HgMoO4 (C2/c), -2.4% biaxial strain in the (100) plane; DFT-r2SCAN; out-of-plane strain normal to (100): 1.763 %